Computed values

Ca₃InO (Pm3̄m, #221) | MACE-MPA-0 (machine-learned potential) | formation energy from the elements: -1.48 eV atom⁻¹
W₂C (P3̄1m, #162) | DFT-r2SCAN | formation energy from the elements: -0.03 eV atom⁻¹; vs expt.: W2C (hexagonal): formation enthalpy = -26.4 kJ/mol (298 K)
Re₂SSe₂Te (P1̄, #2), 2D sheet, 1 monolayer | PET-OMat-S+D3(BJ) (machine-learned potential) | formation energy from the elements: -0.28 eV atom⁻¹
Co₂MoSi₃ (R3m, #160) | optB86b-vdW (remark: doubtful: it includes the strain energy of another functional's geometry) | formation energy from the elements: -0.39 eV atom⁻¹
TiMo₂S₃Se₃ (Cm, #8) | r²SCAN+D3(BJ) | formation energy from the elements: -0.99 eV atom⁻¹
MnRh₂Al₃ (P4/mmm, #123) | DFT-r2SCAN (remark: doubtful) | formation energy from the elements: -0.87 eV atom⁻¹
NbVIr₆ (P6̄m2, #187) | AM05 | formation energy from the elements: -0.53 eV atom⁻¹
AlGa₂S₃ (Cm, #8) | PET-OMAD-S+D3(BJ) (machine-learned potential) | formation energy from the elements: -0.78 eV atom⁻¹
Mg6Pt5Ag (P2/m) | DFT-PBEsol | formation energy from the elements: -0.73 eV atom⁻¹
Lu₃ScC₂F₄ (Cm, #8) | DFT-HSE06 | formation energy from the elements: -2.57 eV atom⁻¹
Sc₃InZn₂N₂ (Amm2, #38) | DFT-PBEsol | formation energy from the elements: -0.93 eV atom⁻¹
Sn₂PtS₄Se₂ (Cm, #8), 2D sheet, 1 monolayer | rev-vdW-DF2 (remark: doubtful: it includes the strain energy of another functional's geometry) | formation energy from the elements: -0.33 eV atom⁻¹